W(001)/orthorhombic Hf0.5Zr0.5O2/W(001) stack with 6.0 extra O atoms per nm², Zr atom (bonded to 6 O at 2.03 to 2.24 Å; 3.5 Å from the defect's centre; 3.2 Å into the orthorhombic Hf0.5Zr0.5O2 from the electrode's outer plane that the polarization points towards) at N on O's site (in the electrode's outer plane that the polarization points towards) in a stack by PBEsol ΔSCF on r²SCAN geometries (remark: atoms' shifts narrowly missed their lab check; one small model of the interface; the stack has a lower, rebuilt form; includes a wider rearrangement of the stack; atoms move off their sites; a final state screened by an electron from the metal, up to 1 eV under the poorly screened one; the oxide's binding energies are probably too high) → shift in Zr 3d core-electron binding energy (CEBE) on going from ZrF4 gas (vacuum-level zero) to the solid (Fermi-level zero) -9.24 eV